{"compound": "MoCo4Al5", "space_group": "P4/mmm", "method": "PET-OMat-S (machine-learned potential)", "bulk modulus B0 [GPa]": 178}
{"compound": "YV2Co2", "space_group": "I4/mmm", "method": "MACE-MPA-0 (machine-learned potential)", "remark": "doubtful: it relaxed to a cell whose proportions differ from the given one's by over 8%", "bulk modulus B0 [GPa]": 80}
{"compound": "CaCdOS", "space_group": "P6_3mc", "system": "same cell size and shape as CaZnOS", "method": "GGA-PBEsol", "bulk modulus B0 [GPa]": 118}
{"compound": "MoCoGe", "space_group": "Pnma", "method": "SevenNet-l3i5 (machine-learned potential)", "bulk modulus B0 [GPa]": 208}
{"compound": "L12 Cu3Ag", "space_group": "Pm-3m", "method": "optB86b-vdW", "bulk modulus B0 [GPa]": 135}
{"compound": "SrCuCd2F8", "space_group": "Cmmm", "method": "MACE-MPA-0 (machine-learned potential)", "bulk modulus B0 [GPa]": 59}
{"compound": "TaCoGe", "space_group": "P-43m", "method": "MACE-MPA-0 (machine-learned potential)", "bulk modulus B0 [GPa]": 153}
{"compound": "KBa2BiO5", "space_group": "Immm", "method": "SG4", "bulk modulus B0 [GPa]": 74}
{"compound": "Tm3PbSi", "space_group": "Pm-3m", "method": "PET-OMat-S (machine-learned potential)", "bulk modulus B0 [GPa]": 54}
{"compound": "Mn3Co4Sn2", "space_group": "P-3m1", "method": "PET-OMat-S (machine-learned potential)", "bulk modulus B0 [GPa]": 143}
{"compound": "Hf2CrIr", "space_group": "P4/mmm", "method": "SevenNet-0 (machine-learned potential)", "bulk modulus B0 [GPa]": 180}
{"compound": "In4AlP3Bi2", "space_group": "I-4m2", "method": "r²SCAN", "bulk modulus B0 [GPa]": 54}
{"compound": "Al5P2AsSb2", "space_group": "I-4m2", "method": "PET-OMAD-S+D3(BJ) (machine-learned potential)", "bulk modulus B0 [GPa]": 70}
{"compound": "NaCaSbCl6", "space_group": "P312", "method": "GGA-PBEsol", "bulk modulus B0 [GPa]": 18}
{"compound": "Zr4W", "space_group": "I4/m", "method": "PET-OMat-S (machine-learned potential)", "bulk modulus B0 [GPa]": 88}
{"compound": "Co2MnAl4", "space_group": "I4mm", "method": "GGA-PBEsol", "remark": "not the ground state; doubtful", "bulk modulus B0 [GPa]": 143}
{"compound": "ZrSe2", "space_group": "P63mc", "method": "HSE06+D3(BJ)", "bulk modulus B0 [GPa]": 43}
{"compound": "BaMgAsH", "space_group": "P4/nmm", "method": "SevenNet-0 (machine-learned potential)", "bulk modulus B0 [GPa]": 41}
{"compound": "Lu3TiSn2N2", "space_group": "P3m1", "method": "PET-OMat-S (machine-learned potential)", "bulk modulus B0 [GPa]": 105}
{"compound": "Ba3EuTi4O10", "space_group": "I4/mmm", "method": "GGA-PBEsol", "bulk modulus B0 [GPa]": 135}
{"compound": "Sc2Pd2Ge3", "space_group": "Cmcm", "method": "PET-OMat-S (machine-learned potential)", "bulk modulus B0 [GPa]": 107}
{"compound": "FeCo2Zn", "space_group": "Fm-3m", "method": "SevenNet-0 (machine-learned potential)", "bulk modulus B0 [GPa]": 162}
{"compound": "Co4SiGe", "space_group": "Pmn21", "method": "GGA-PBEsol", "bulk modulus B0 [GPa]": 234}
{"compound": "MoCu2B4", "space_group": "Immm", "method": "PET-OMat-S (machine-learned potential)", "bulk modulus B0 [GPa]": 210}